DFT results

According to r2SCAN, K<sub>2</sub>NaIrH<sub>6</sub> (Fm-3m) has a principal component of the electric field gradient at the potassium site of 0.00 ×10²¹ V/m², a principal component of the electric field gradient at the sodium site of 0.00 ×10²¹ V/m², a principal component of the electric field gradient at the iridium site of 0.00 ×10²¹ V/m², a principal component of the electric field gradient at the hydrogen site of 1.32 ×10²¹ V/m², a quadrupole asymmetry parameter for hydrogen of 0.00 and an abs(C<sub>Q</sub>) for H of 0.091 MHz.
At the r2SCAN level, CaZn<sub>4</sub>Si<sub>3</sub> (P4/mmm) shows a principal component of the electric field gradient at the calcium site of 0.81 ×10²¹ V/m², a quadrupole asymmetry parameter for calcium of 0.00, an abs(C<sub>Q</sub>) for Ca of 0.804 MHz, a highest zero-field quadrupole resonance frequency of the Ca nuclei of 0.172 MHz, a principal component of the electric field gradient at the zinc site of -1.31 ×10²¹ V/m² and a quadrupole asymmetry parameter for zinc of 0.88.
According to r2SCAN, Cs<sub>3</sub>SrHg<sub>2</sub>F<sub>9</sub> (P-3m1) has a principal component of the electric field gradient at the strontium site of -0.67 ×10²¹ V/m², a quadrupole asymmetry parameter for strontium of 0.00, an abs(C<sub>Q</sub>) for Sr of 4.93 MHz and a highest zero-field quadrupole resonance frequency of the Sr nuclei of 0.821 MHz.
According to r²SCAN+U, Sr<sub>2</sub>VMoO<sub>6</sub> (P2/m) has a principal component of the electric field gradient at the vanadium site of -6.62 ×10²¹ V/m², a quadrupole asymmetry parameter for vanadium of 0.12, an abs(C<sub>Q</sub>) for V of 8.32 MHz, a highest zero-field quadrupole resonance frequency of the V nuclei of 1.78 MHz, a principal component of the electric field gradient at the molybdenum site of 0.99 ×10²¹ V/m² and a quadrupole asymmetry parameter for molybdenum of 0.71.